First-principles data

We ran AM05+U on cubic Sr₃NiO₄ in Pm-3m (remark: not the ground state) and found that its directionally averaged hole effective mass (harmonic mean) is 0.893 m₀, its G_VRH is 61.58 GPa, its VRH Young's modulus is 153.0 GPa, its elastic tensor component C11 is 198.0 GPa, its elastic tensor component C12 is 49.48 GPa and its elastic tensor component C44 is 54.31 GPa.
When monoclinic Li₂CrBr₄ in C2/m ((010) in-plane biaxial strain of -0.8%) is calculated with PBEsol (remark: doubtful: the gap is so narrow that the bands may be inverted), the directionally averaged hole effective mass (harmonic mean) is 2.996 m₀.
We ran GAM on delafossite AgInO2 in R-3m (-1% biaxial strain in the (11-20) plane) (remark: doubtful) and found that its directionally averaged hole effective mass (harmonic mean) is 1.717 m₀.
We ran r2SCAN on monoclinic Mg₆Te₅Se in C2/m (shear strain of +3.6% between the [001] and [010] directions) and found that its directionally averaged hole effective mass (harmonic mean) is 0.356 m₀, its E(ε) − E(0) is 3.635 meV/atom and its shear stress σs is 1.277 GPa.
We ran r2SCAN+D3(BJ) on triclinic C₉H₈ClNO₃ in P-1 (remark: doubtful) and found that its directionally averaged hole effective mass (harmonic mean) is 4.224 m₀.
We ran LDA on SrBi2S4 in R-3m and found that its directionally averaged hole effective mass (harmonic mean) is 0.259 m₀, its G_VRH is 31.36 GPa, its VRH Young's modulus is 79.34 GPa, its elastic tensor component C11 is 107.7 GPa and its elastic tensor component C12 is 33.49 GPa.
When brownmillerite-type Ca₂Al₂O₅ (at 2 GPa) is calculated with r2SCAN (remark: doubtful), the directionally averaged hole effective mass (harmonic mean) is 1.293 m₀.
We ran r2SCAN+D3(BJ)-ATM on monoclinic Sr₂Zr₃O₈ in C2/m (at 12 GPa) and found that its directionally averaged hole effective mass (harmonic mean) is 1.915 m₀.
When Ga2SeS in R3m is calculated with r2SCAN+D3(BJ), the directionally averaged hole effective mass (harmonic mean) is 0.396 m₀.
When Au2N4TeSe in P-1 (P-1 order with 100% unlike pairs) is calculated with rev-vdW-DF2 (remark: doubtful), the directionally averaged hole effective mass (harmonic mean) is 0.692 m₀.
When monoclinic Na₂AuGaF₆ in C2/m is calculated with PBEsol (remark: doubtful), the directionally averaged hole effective mass (harmonic mean) is 4.796 m₀.
When monoclinic Cs₂HfF₄Br₂ in C2/m is calculated with PBEsol (remark: doubtful), the directionally averaged hole effective mass (harmonic mean) is 3.523 m₀ and the longitudinal wave velocity of the polycrystalline aggregate is 2.078 km s⁻¹.
We ran TASK on tetragonal Rb₂SI₄ in I4/mmm (in the Rb₂SBr₄ lattice) and found that its directionally averaged hole effective mass (harmonic mean) is 0.639 m₀.
We ran PBEsol on tetragonal Rb₂CaMgSb₂ in P-4m2 (+1% axial strain in the [001] direction) (remark: doubtful) and found that its directionally averaged hole effective mass (harmonic mean) is 0.807 m₀.
We ran PBEsol on Mg2CdZn2Se5 in I-4m2 (+1.2% uniaxial strain along [100]) and found that its directionally averaged hole effective mass (harmonic mean) is 0.338 m₀, its E(ε) − E(0) is 0.562 meV/atom and its uniaxial tensile stress (negative in compression) is 0.654 GPa.
When trigonal HgInTeI in P3m1 is calculated with r2SCAN+D3(BJ), the directionally averaged hole effective mass (harmonic mean) is 0.346 m₀.
When orthorhombic CuMoO₄ in Cmcm is calculated with r2SCAN (remark: doubtful), the directionally averaged hole effective mass (harmonic mean) is 5.387 m₀.
When InO in Immm is calculated with PBEsol, the directionally averaged hole effective mass (harmonic mean) is 0.133 m₀, the G_VRH is 24.47 GPa, the VRH Young's modulus is 67.42 GPa, the VRH Poisson's ratio is 0.378 and the longitudinal wave velocity of the polycrystalline aggregate is 4.564 km s⁻¹.
When orthorhombic ordered AlAs₀.₇₅Sb₀.₂₅ in I2₁2₁2₁ is calculated with vdW-DF3-opt2, the directionally averaged hole effective mass (harmonic mean) is 0.208 m₀ and the E − E(P-4m2 ordering) is -3.303 meV/atom.
Experimentally, unstrained HgSe (zinc blende, F-43m) has a hole mass of 0.78 m_e. We ran HSE06 on trigonal HgSe in P3₂21 (+2.4% axial strain in the [1-100] direction) (remark: doubtful: two programs disagree under PBEsol) and found that its directionally averaged hole effective mass (harmonic mean) is 1.130 m₀.
We ran N12 on monoclinic Ba₂Bi₂O₅ in P2₁/c (at 1.5 GPa) and found that its directionally averaged hole effective mass (harmonic mean) is 1.534 m₀.
When monoclinic MgSiN₂ in Cm is calculated with r2SCAN (remark: doubtful), the directionally averaged hole effective mass (harmonic mean) is 1.311 m₀.
We ran r2SCAN on monoclinic Li₂SnTe₃ in Cc and found that its directionally averaged hole effective mass (harmonic mean) is 0.464 m₀ and its E − E(Imm2 ordering) is -4.070 meV/atom.
When orthorhombic Be₂C₃ in Pnnm is calculated with LDA, the directionally averaged hole effective mass (harmonic mean) is 0.933 m₀.